DFT results

- Li1 O6 Ru1 Sr3 [R-3c], absolute temperature 300 K: r2SCAN meta-GGA lattice thermal conductivity 3.2 W/(m K), isotopically pure lattice thermal conductivity 3.2 W/(m K), lattice thermal conductivity in 100 nm grains 2.5 W/(m K), lattice thermal diffusivity 1.3 mm²/s, isochoric heat capacity 2.53 MJ/(m³ K), heat capacity weighted anharmonic linewidth percent of frequency 4.5
- D023-ZrGa3 [I4/mmm]: r2SCAN meta-GGA plasma energy 4.9 eV, root mean square Fermi speed 0.87 ×10⁶ m/s, states of both spins at Fermi level 0.21 per eV per atom, electron phonon coupling lambda 0.27, transport electron phonon coupling 0.27, phonon energy below which half of the transport coupling lies 17 meV
- KMgBO3 [P213], holes: r2SCAN+SOC (remark: The holes are so heavy that they may hop rather than move in bands, which the calculation assumes) highest power factor over relaxation time (300 K) 16 ×10¹⁰ W/(m K² s), highest power factor over relaxation time (600 K) 15 ×10¹⁰ W/(m K² s), highest power factor over relaxation time (900 K) 14 ×10¹⁰ W/(m K² s)
- spinel mercury chromium sulfide, absolute temperature 600 K: r2SCAN meta-GGA cubic forces at classical thermal displacements percent of harmonic 24, four phonon percent of heat carrying phonons scattering 15, tunnelling percent of conductivity 12
- TeOF2 [P21]: r2SCAN meta-GGA refractive indices for light polarised (at θ = 13° from z and φ = 180° from x) 1.729, refractive indices for light polarised (at θ = 77° from z and φ = 0° from x) 1.764, refractive indices for light polarised (along b) 1.785
- lead chlorobromide [Pnma], conduction electrons: r2SCAN+SOC Seebeck coefficient at 300 K (doping 1e+18 per cm³) -650 μV/K, Seebeck coefficient at 300 K (doping 1e+19 per cm³) -452 μV/K, Seebeck coefficient at 300 K (doping 1e+20 per cm³) -259 μV/K, Seebeck coefficient at 300 K (doping 1e+21 per cm³) -101 μV/K
- Ga2 S2 Te2 Zn1 [P1]: r2SCAN and r2SCAN+rVV10 (remark: signs depend on the cell's orientation) Pockels coefficient (r23) -1.19 pm/V, Pockels coefficient (r42) -1.18 pm/V, Pockels coefficient (r33) -1.12 pm/V, Pockels coefficient (r11) 0.86 pm/V, Pockels coefficient (r53) 0.67 pm/V, Pockels coefficient (r21) -0.39 pm/V
- Bi1 N1 Sr2 Zn1 [P2_1/m], absolute temperature 600 K: r2SCAN+rVV10 lattice thermal conductivity (a) 1.1 W/(m K), lattice thermal conductivity (b) 1.4 W/(m K), lattice thermal conductivity (c) 0.81 W/(m K)
- In1 Se1 Te1 Y1 [R3m], absolute temperature 300 K: r2SCAN+rVV10 frequency below which heat is carried in 100 nm grains (50%) 37 cm-1, frequency below which heat is carried in 100 nm grains (90%) 156 cm-1
- Ba4GeP [P4/mmm]: r2SCAN meta-GGA mean phonon frequency (Ba) 65 cm-1, mean phonon frequency (Ge) 103 cm-1, mean phonon frequency (P) 164 cm-1
- Cs2 F6 K1 Rh1 [Fm-3m]: r2SCAN meta-GGA highest polar longitudinal frequency 549 cm-1
- H2 Mg3 O12 Si4 [P-1], conduction electrons: HSE06+SOC Seebeck coefficient at 300 K (doping 1e+18 per cm³) -401 μV/K, Seebeck coefficient at 300 K (doping 1e+19 per cm³) -210 μV/K, Seebeck coefficient at 300 K (doping 1e+20 per cm³) -66 μV/K